{"formula": "AuCa2Ga (1 1 0) surface", "sg": "Amm2", "case": "thickness t = 9.1 Å", "xc": "GGA-PBEsol", "remark": "doubtful: this method may have relaxed the cell to another structure than the given one", "electron work function [eV]": 3.09}
{"formula": "La2Pd2Pt (0 0 1) surface", "sg": "Immm", "case": "thickness t = 12.1 Å", "xc": "GGA-PBEsol", "electron work function [eV]": 2.32}
{"formula": "Ba2Sr4Bi3O2", "sg": "I4/mmm", "case": "(101) surface, 9.9 Å film", "xc": "HSE", "electron work function [eV]": 2.94}
{"formula": "GePdTi (10-10) surface", "sg": "P63mc", "case": "thickness t = 10.9 Å", "xc": "r²SCAN", "electron work function [eV]": 4.73}